Computed values

1. Ta₂AlC (space group P6₃/mmc), Pd atom occupying an Al lattice site (Pd(Al)): r²SCAN local magnetic moment on Pd 0 μB, defect relaxation volume 2.1 Å^3, minimum Pd-Ta distance 2.86 Å, minimum Pd-Al distance 2.89 Å